First-principles data

- AgIn4AlSe8 [P-42m]: PBEsol K$_0$ 30 GPa
- CaHSCl [No. 186], in the SrHSCl lattice: HSE06 computed bandgap energy 5.2 eV
- Ag$_4$Zr [No. 87]: HSE06 computed bandgap energy 0.0 eV
- HgHCl [No. 1]: r2SCAN+D3(BJ) lowest zone-center optical phonon frequency (negative if imaginary) 13.72 cm^-1, average high-frequency dielectric constant 3.651, directionally averaged long-wavelength refractive index 1.911
- Ti4Si3Pd [P4/mmm]: r2SCAN+SOC ΔE$_f$ -0.6 eV/atom
- Ni$_2$TiMg [No. 225]: LDA (remark: without LO-TO splitting) highest-frequency Γ mode without LO–TO splitting 345 cm^-1
- ordered Ba$_{0.8}$Ca$_{0.2}$Te [No. 139], (110)-plane biaxial strain: +2.4%: rev-vdW-DF2 strain energy 12.21 meV atom⁻¹, mean biaxial stress (tension positive) 1.844 GPa
- MnPt5 [Cmmm]: HISS (remark: without LO-TO splitting) highest-frequency Γ mode without LO–TO splitting 221 cm^-1
- ordered InAs$_{0.4}$Sb$_{0.6}$ [No. 44], (001)-plane biaxial strain: -3%: HISS computed bandgap energy 0.4 eV [expt.: unstrained InAs0.4Sb0.6 (alloy, F-43m): optical gap 0.1 eV (298 K, approximate composition of gap minimum; may be raised by Moss-Burstein shift, optical absorption)]
- Fe$_2$Sr$_2$OS$_2$Cl$_2$ [No. 139], +2% axial strain along [001] at fixed cross-section: r²SCAN lowest zone-center optical phonon frequency (negative if imaginary) 57.32 cm^-1
- Al$_3$Rh$_2$Mn [No. 123], (001)-plane biaxial strain: -0.75%: LDA density of states N(E) averaged over approximately E$_F$ ± 0.2 eV 0.493 states/eV per atom, DOS spin polarization near E$_F$ -65.39 %, maximum site-projected spin moment 1.460 Bohr magnetons, strain energy 1.719 meV atom⁻¹, mean biaxial stress (tension positive) -2.704 GPa
- ordered GaP$_{0.2}$As$_{0.8}$ [No. 119]: GFN1-xTB (tight binding) V/N 24 Å³ per atom
- ScSbO$_4$ [No. 65], (010)-plane biaxial strain: -3%: r²SCAN d$_{max}$ from O to its first coordination shell 2.175 Å, strain component in the direction normal to (010) 1.161 %
- Fe$_5$Hf [No. 216]: r²SCAN V/N 13 Å³ per atom
- HfSnSe3Te [P3m1]: r2SCAN+D3(BJ) elastic modulus C$_{33}$ 31.54 GPa, elastic modulus C$_{44}$ 9.30 GPa, Hill-averaged Poisson ratio 0.240
- Ir$_3$Mg [No. 44]: LDA V/N 14 Å³ per atom
- InGaAsSb [P21/m]: r²SCAN V/N 25 Å³ per atom
- CuHfGe [No. 186], in the HfCuSn lattice: r²SCAN density of states N(E) averaged over approximately E$_F$ ± 0.2 eV 0.343 states/eV per atom
- TaLaSr$_2$Se$_6$ [No. 148], in the Ba$_2$LaTaSe$_6$ lattice: r²SCAN lowest zone-center optical phonon frequency (negative if imaginary) 28.00 cm^-1
- NaAlAsH [P63mc]: PBEsol lowest zone-center optical phonon frequency (negative if imaginary) 58.38 cm^-1
- Ga$_2$CuPd$_2$Sc [No. 164]: r²SCAN density of states N(E) averaged over approximately E$_F$ ± 0.2 eV 0.408 states/eV per atom
- Ga2TeSe [P4mm]: PBEsol density 6.291 g cm⁻³, ⟨d$_{NN}$⟩ 2.655 Å, unit-cell parameter a 3.932 Å, c-axis length 5.908 Å, mean bond length between the Ga site and its 6 nearest neighbours 2.852 Å
- ordered ZnS$_{0.5}$Se$_{0.25}$Te$_{0.25}$ [No. 6], uniaxial [100] strain of -1.6%: r²SCAN V/N 22 Å³ per atom
- ordered CdS$_{0.5}$Se$_{0.5}$ [No. 122]: HSE06 V/N 27 Å³ per atom